Calculated properties

According to r2SCAN ΔSCF on r2SCAN+rVV10 geometries, a surface Zr atom (bonded to 6 O, and to Xe of the adsorbate; 1.2 Å below the adsorbate-free surface's top heavy atom) beside reacted XeF2 (split into Xe (on Zr) and 2 × F (on Zr)) on bare monoclinic ZrO2(-111) (coverage 0.75 per nm²) (remark: its lab check passed, but had no case like this; other products may be lower; less sure for a transition metal in a compound) has a Zr 3d5/2 BE shift from the substrate signal of 0.10 eV, a ΔBE_initial(Zr 3d5/2) vs. substrate peak of 0.08 eV and a final-state (screening) contribution to the Zr 3d5/2 binding energy shift from the substrate line of 0.02 eV.
According to HSE06 ΔSCF on r2SCAN+rVV10 geometries, a Zr atom (in Cl3Zr; bonded to 3 Cl, and to 2 O of the surface) of the adsorbed product of the step O-H* + ZrCl4 → O-ZrCl3* + HCl on hydroxylated wurtzite ZnO(0001) surface with 5.6 OH per nm² in bridge sites (surface coverage 0.92 nm⁻²) (remark: not checked against measurements; the slab has an unscreened polarization field; the product may have lower forms; less sure, as electrons probably drifted into a level that the hole pulls down; less sure for a transition metal in a compound) has a Zr 3d5/2 binding energy shift relative to Zr bonded to 4 Cl in gas-phase ZrCl<sub>4</sub> of -4.60 eV.
At the PBEsol ΔSCF on r2SCAN+rVV10 geometries level, a Zr atom (bonded to 4 Cl, and to 2 Si and 2 Ti of the surface) of intact adsorbed ZrCl4 on bare C54-TiSi2(001) (coverage 0.64 per nm²) (remark: not checked against measurements; the thin slab distorts; the surface is metastable, as it has a lower form; partly dissociated, with a bond stretched by over 18%; less sure for a transition metal in a compound) shows a shift in Zr 3d5/2 core ionisation energy (binding energy plus adsorbate-free surface work function) relative to zirconium attached to 4 Cl in ZrCl<sub>4</sub> gas of -5.49 eV.
According to PBEsol ΔSCF on r2SCAN+rVV10 geometries, a Zr atom (in C4H14N3Zr; bonded to 3 N, and to 2 N of the surface) of the adsorbed product of the step N-Zr(NMe2)3* + NH3 → N-Zr(NH2)(NMe2)2* + HNMe2 (earlier: Zr(NMe2)4 binds at N-H and loses NMe2 as HNMe2) on β-Si3N4(0001) with 6.0 NH2 and 6.0 NH per nm² (coverage 0.67 per nm²) (remark: not checked against measurements; the product may have lower forms; less sure for a transition metal in a compound) has a core-level Zr 3d5/2 binding-energy shift (relative to Zr bonded to 4 N in gaseous Zr(NMe2)4) of -1.08 eV.
According to r2SCAN ΔSCF on r2SCAN+rVV10 geometries, a Zr atom (in a molecule with no bond to the surface; bonded to 4 N) of intact adsorbed Zr(NMe2)4 on amorphous SiO<sub>2</sub> surface at a coverage of 4.1 Si-CH<sub>3</sub> groups per nm² (surface coverage 0.69 nm⁻²) (remark: not checked against measurements; one small patch, and a learned potential made the glass; less sure for a transition metal in a compound) has a core-level Zr 3d5/2 binding-energy shift (relative to Zr bonded to 4 N in gaseous Zr(NMe2)4) of -0.67 eV, an initial-state part of the Zr 3d5/2 shift (relative to Zr bonded to 4 N in gaseous Zr(NMe2)4) of -0.10 eV and a final-state (screening) part of the Zr 3d5/2 shift (relative to Zr bonded to 4 N in gaseous Zr(NMe2)4) of -0.57 eV.
According to PBEsol ΔSCF on r2SCAN+rVV10 geometries, a Zr atom (bonded to 4 N, and to O of the surface) of intact adsorbed Zr(NEtMe)4 on clean MgO(100) (surface coverage 0.71 nm⁻²) (remark: not checked against measurements; less sure for a transition metal in a compound) has a core-level Zr 3d5/2 binding-energy shift (relative to Zr bonded to 4 N in gaseous Zr(NEtMe)4) of -0.01 eV.
At the r2SCAN ΔSCF on r2SCAN+rVV10 geometries level, a Zr atom (in C6H18N3Zr; bonded to 3 N, and to 2 O of the surface) of reacted Zr(NMe2)4 (split into C6H18N3Zr (on Hf and O) and C2H7N (with H from the slab, with no bond to the surface)) on monoclinic HfO<sub>2</sub>(-111) hydroxylated to 2.3 bridged and 2.3 terminal OH groups/nm² (surface coverage 0.76 nm⁻²) (remark: not checked against measurements; other products may be lower; less sure for a transition metal in a compound) shows a core-level Zr 3d5/2 binding-energy shift (relative to Zr bonded to 4 N in gaseous Zr(NMe2)4) of 0.55 eV, an initial-state part of the Zr 3d5/2 shift (relative to Zr bonded to 4 N in gaseous Zr(NMe2)4) of 1.45 eV and a final-state (screening) part of the Zr 3d5/2 shift (relative to Zr bonded to 4 N in gaseous Zr(NMe2)4) of -0.90 eV.
According to PBEsol ΔSCF on r2SCAN+rVV10 geometries, a Zr atom (bonded to 4 N, and to O of the surface) of intact adsorbed Zr(NMe2)4 on Si(100)-(2×1) slab with one OH at the same end of every dimer in a row and one H at the opposite end (surface coverage 0.85 nm⁻²) (remark: not checked against measurements; at best metastable, as a reacted form is lower; less sure for a transition metal in a compound) has a core-level Zr 3d5/2 binding-energy shift (relative to Zr bonded to 4 N in gaseous Zr(NMe2)4) of -0.51 eV.
At the PBEsol ΔSCF on r2SCAN+rVV10 geometries level, a Zr atom (bonded to 3 N and 5 C) of intact adsorbed ZrCp(NMe2)3 on bare RuAl(110) (coverage 1.00 per nm²) (remark: not checked against measurements; less sure for a transition metal in a compound) shows a core-level Zr 3d5/2 binding-energy shift (relative to Zr bonded to 3 N and 5 C in gaseous ZrCp(NMe2)3, after adding the adsorbate-free surface's work function) of -0.24 eV.
According to r2SCAN ΔSCF on r2SCAN+rVV10 geometries, a Zr atom (bonded to 4 N) of gaseous tetrakis(diethylamido)zirconium (Zr(NEt2)4) (molecule in isolation) (remark: its lab check passed, but lacked some of these elements; less sure for a transition metal in a compound) has a Zr 3d5/2 binding energy shift relative to Zr bonded to 4 Cl in gas-phase ZrCl<sub>4</sub> of -4.26 eV, an initial-state contribution to the Zr 3d5/2 core-level shift relative to Zr bonded to 4 Cl in gas-phase ZrCl<sub>4</sub> of -3.68 eV and a final-state effect on the Zr 3d5/2 core-electron binding energy shift from Zr bonded to 4 Cl in gaseous ZrCl<sub>4</sub> of -0.58 eV.
According to RPBE ΔSCF on r2SCAN+rVV10 geometries, a Zr atom (bonded to 4 F) of gaseous zirconium tetrafluoride (ZrF4) (molecule in isolation) (remark: its lab check passed, but lacked some of these elements; less sure for a transition metal in a compound) has a Zr 3d5/2 binding energy shift relative to Zr bonded to 4 Cl in gas-phase ZrCl<sub>4</sub> of 1.28 eV.
At the RPBE ΔSCF on r2SCAN+rVV10 geometries level, a Zr atom (bonded to 12 C) of gaseous bis(cyclopentadienyl)dimethylzirconium (ZrCp2Me2) (isolated molecule) (remark: its lab check passed, but lacked some of these elements; less sure for a transition metal in a compound) shows a Zr 3d5/2 binding energy shift relative to Zr bonded to 4 Cl in gas-phase ZrCl<sub>4</sub> of -3.36 eV.